Computed values

According to PBEsol ΔSCF on HSE06 geometries, an As atom (bonded to 1 Al at 2.43 Å and 3 Ga at 2.45 to 2.46 Å; 4.0 Å from the defect's centre; 4.9 Å into the Al0.25Ga0.75As from the interface) at Ga on As's site (charge 0; spin moment 2 μB; 4.9 Å into the Al0.25Ga0.75As from the interface) in a stack of Al0.25Ga0.75As grown pseudomorphically on GaAs(001) (remark: atoms' shifts narrowly missed their lab check; one small model of the interface; the alloy is an ordered stand-in; the mean of any spin-split line) has an As 3d CLS vs. the same atom with the defect absent of -0.18 eV.
According to PBEsol ΔSCF on r2SCAN geometries, a Ga-on-As antisite defect next to a Be substitutional on Ga (GaAs–BeGa) in GaAs (gallium arsenide) (charge +1, atom: As with 1 Be at 2.22 Å and 3 Ga at 2.47 to 2.52 Å, 2.2 Å from the defect) (remark: such values missed their lab check; the ground state's spin is unsure; one k-point can split like atoms by about 0.3 eV) has an As 3d BE shift vs. pristine crystal of 0.09 eV.
According to r2SCAN ΔSCF, an As-on-B antisite defect next to an As-on-B antisite defect (AsB–AsB) in zincblende boron arsenide (charge 0, atom: As with 5 As at 2.36 to 2.64 Å, part of the defect) (remark: such values missed their lab check; one k-point can split like atoms by about 0.3 eV) has an As 3d BE shift vs. pristine crystal of -0.45 eV, an initial-state term of ΔEB(As 3d) (defective minus perfect crystal) of 0.16 eV and a core-hole screening component of the arsenic 3d XPS chemical shift vs. the defect-free crystal of -0.61 eV.
According to r2SCAN ΔSCF, an In-on-As antisite defect (InAs) in CuAu-I ordered InGaAs2 in P-4m2 (In and Ga in alternate (001) planes (the real alloy is mostly random), charge +2, atom: As with 2 Ga at 2.50 to 2.51 Å and 2 In at 2.62 to 2.69 Å, 4.1 Å from the defect) (remark: such values missed their lab check; the ground state's spin is unsure; one k-point can split like atoms by about 0.3 eV) has an As 3d BE shift vs. pristine crystal of 0.51 eV, an initial-state term of ΔEB(As 3d) (defective minus perfect crystal) of 0.66 eV and a core-hole screening component of the arsenic 3d XPS chemical shift vs. the defect-free crystal of -0.15 eV.
According to HSE06 ΔSCF, an As atom (bonded to 1 H at 1.52 Å, 1 Ga at 2.45 Å and 2 In at 2.60 to 2.61 Å; bonded to the added H; 9.4 Å into the In0.5Ga0.5As from the other interface) at As on Ga's site with added H (charge +1; 8.8 Å into the In0.5Ga0.5As from the interface) in a stack of Al2O3 on arsenic-terminated (001) In0.5Ga0.5As (remark: atoms' shifts narrowly missed their lab check; one small model of the interface; the alloy is an ordered stand-in) has an As 3d CLS vs. the same atom with the defect absent of 0.07 eV.
According to r2SCAN ΔSCF, As on Si's site next to F on C's site in 4H-SiC in P63mc (4H polytype, charge 0, on the Si site with 4 C at 1.89 to 1.90 Å and the C site with 4 Si at 1.89 Å, atom: As with 3 C at 1.97 to 2.00 Å and 1 F at 2.56 Å, part of the defect) (remark: such values missed their lab check) has an As 3d XPS chemical shift vs. As on the Si site (q = +1) of -2.00 eV, an initial-state As 3d binding-energy shift with respect to the As_Si defect with charge +1 of -2.02 eV and a final-state screening term in ΔEB(As 3d) relative to As_Si(q = +1) of 0.02 eV.
At the HSE06 ΔSCF on r2SCAN geometries level, an As vacancy next to a Be substitutional on Al (VAs–BeAl) in AlAs (aluminum arsenide) (charge 0, atom: As with 1 Be at 2.22 Å and 3 Al at 2.45 to 2.46 Å, 2.2 Å from the defect) (remark: such values missed their lab check; one k-point can split like atoms by about 0.3 eV) shows an As 3d BE shift vs. pristine crystal of -0.13 eV.